Computed values

We ran r2SCAN on an In atom (with a share of the trapped electrons; neighbours O at 2.14, 2.21, 2.22 and 2.56 Å; nearest metal Ga at 2.65 Å; 1.84 Å from the defect) at an O vacancy (charge 0; the missing O was bonded to 2 In and 1 Ga; nearest metals Ga at 1.8 Å, In at 1.8 Å, In at 2.7 Å, Ga at 2.9 Å and Zn at 3.3 Å) in amorphous InGaZnO4 of low density (5.53 g/cm³) (remark: not checked against measurements; a learned potential made the glass; with the core hole its sign may differ) and found that its initial-state In 1s binding-energy shift (relative to its element's mean in the defect-free film) is 0.01 eV and its initial-state In 1s binding-energy shift (relative to the same atom without the defect) is 0.31 eV.